DFT results

H/Si(100) at a coverage of 6.8 nm⁻² (substrate initially bare with p(2×2) buckled dimers), recoil ejection of H from the surface, H recoil perpendicular to and away from the surface, outermost site, 1 H–Si surface bond, cell area 1.18 nm², 0 K by r2SCAN → length of the H-Si bond anchoring it to the surface prior to recoil 1.49 Å, initial Bader charge of the H recoil atom -0.61 e